Computed values

bond scission of adsorbed BI3 that gives BI2* and I* on copper (111) by rev-vdW-DF2 (remark: not checked against measurements) => ΔE of reaction with adsorbates at infinite separation -0.39 eV